DFT results

GGA-PBEsol run on K2SrCdSb2 (Pmc21) finished: lowest optical phonon at the zone centre (negative if imaginary) = 47.98 cm⁻¹
RPBE run on zinc-blende CuCl, -2% uniaxial strain parallel to [001] finished: lowest optical phonon at the zone centre (negative if imaginary) = 99.46 cm⁻¹
MACE-MPA-0 (machine-learned potential) run on SrPbCrNbO6 (F-43m) finished: lowest optical phonon at the zone centre (negative if imaginary) = -122.0 cm⁻¹
GGA-PBE run on C15 CaPd2 (Fd-3m), at a pressure of 12 GPa finished: lowest optical phonon at the zone centre (negative if imaginary) = 64.19 cm⁻¹
GGA-PBEsol run on orthorhombic LaScO3, +4.5% [100] uniaxial strain, lateral dimensions fixed finished: lowest optical phonon at the zone centre (negative if imaginary) = 82.30 cm⁻¹
EAM (force field) run on Mg2Pb (Fm-3m), +2% uniaxial strain along [110], other dimensions held finished: lowest optical phonon at the zone centre (negative if imaginary) = 147.8 cm⁻¹
SevenNet-0 (machine-learned potential) run on In5PAs4 (I-4), +2% biaxial strain in the (001) plane finished: lowest optical phonon at the zone centre (negative if imaginary) = 58.15 cm⁻¹
GGA-PBE run on alpha-quartz SiO2 finished: lowest optical phonon at the zone centre (negative if imaginary) = 112.7 cm⁻¹, mean electronic relative permittivity = 2.418, long-wavelength refractive index (mean over directions) = 1.555, birefringence (extraordinary less ordinary index) = 0.010 [experimental value: electronic permittivity = 2.4 (α-quartz), refractive index = 1.5 (quartz, rounded), size of the birefringence = 0.009 (quartz, amethyst quartz)]
MACE-MPA-0 (machine-learned potential) run on NiAs-type MoN, -0.5% uniaxial strain parallel to [0001] finished: lowest optical phonon at the zone centre (negative if imaginary) = 53.47 cm⁻¹
GGA-PBE run on Sc2Ru3Pd3C2 (P-4m2) finished: lowest optical phonon at the zone centre (negative if imaginary) = 67.18 cm⁻¹
PET-OMat-S (machine-learned potential) run on Nb2MnFe (P4/mmm) finished: lowest optical phonon at the zone centre (negative if imaginary) = 117.1 cm⁻¹
GGA-PBEsol run on cubic WO3, +0.8% uniaxial strain parallel to [001] finished: lowest optical phonon at the zone centre (negative if imaginary) = -311.2 cm⁻¹
r²SCAN run on ordered Hf0.75Zr0.25O2 (P-42m), -2% uniaxial strain parallel to [001] finished: lowest optical phonon at the zone centre (negative if imaginary) = 88.20 cm⁻¹, mean electronic relative permittivity = 4.858, long-wavelength refractive index (mean over directions) = 2.204, birefringence (extraordinary less ordinary index) = -0.117
MEAM (force field) run on rock-salt TiN (Fm-3m), +2% uniaxial strain along [001] finished: lowest optical phonon at the zone centre (negative if imaginary) = 478.1 cm⁻¹
LDA run on Rb2Ge2Cl3Br3 (P-4m2) finished: lowest optical phonon at the zone centre (negative if imaginary) = -108.7 cm⁻¹
SevenNet-l3i5 (machine-learned potential) run on KYMn2O6 (P-6m2) finished: lowest optical phonon at the zone centre (negative if imaginary) = -268.2 cm⁻¹
MACE-MPA-0 (machine-learned potential) run on ordered Hf0.4Zr0.6Se2 (R-3m) finished: lowest optical phonon at the zone centre (negative if imaginary) = 28.69 cm⁻¹
PET-OMat-S (machine-learned potential) run on NaSr2SiI (P4mm), +1% uniaxial strain parallel to [001] finished: lowest optical phonon at the zone centre (negative if imaginary) = 41.97 cm⁻¹
MACE-MPA-0 (machine-learned potential) run on HfSe2, sheet, uniaxially strained in-plane by +2.4%, normal to a shortest lattice vector finished: lowest optical phonon at the zone centre (negative if imaginary) = 103.5 cm⁻¹
r²SCAN run on hcp Al (P63/mmc) finished: lowest optical phonon at the zone centre (negative if imaginary) = 160.1 cm⁻¹
GGA-PBEsol run on CaI2, sheet finished: lowest optical phonon at the zone centre (negative if imaginary) = 67.96 cm⁻¹
MACE-MPA-0 (machine-learned potential) run on Ag3Zn3Ga2 (P-6m2) finished: lowest optical phonon at the zone centre (negative if imaginary) = 49.41 cm⁻¹
EAM (force field) run on Au3Pd2Cu2Al2 (P3m1) finished: lowest optical phonon at the zone centre (negative if imaginary) = 31.36 cm⁻¹
rigid-ion Morse (force field) run on GeZrO4 (Cmmm) finished: lowest optical phonon at the zone centre (negative if imaginary) = 137.5 cm⁻¹